Calculated properties

Li₇SbAs₄ in #15 | r²SCAN | calculated direct gap Eg,dir with spin-orbit coupling included 1.25 eV
C₂HN₃PbS in #61 | r2SCAN+rVV10 | calculated direct gap Eg,dir with spin-orbit coupling included 2.22 eV
BaMg₅Sb₄ in #164 | r2SCAN+rVV10 | calculated direct gap Eg,dir with spin-orbit coupling included 1.45 eV
LiTlPbO₄ in #74 | r²SCAN | calculated direct gap Eg,dir with spin-orbit coupling included 1.10 eV
CsAu in #63 | r²SCAN | calculated direct gap Eg,dir with spin-orbit coupling included 0.49 eV
AgBi₂NpO₈ in #2 | r²SCAN | calculated direct gap Eg,dir with spin-orbit coupling included 0.78 eV
RbHg₂F in #63 | r2SCAN+rVV10 | calculated direct gap Eg,dir with spin-orbit coupling included 1.12 eV
Na₂ZrI₆ in #148 | r2SCAN+rVV10 | calculated direct gap Eg,dir with spin-orbit coupling included 1.79 eV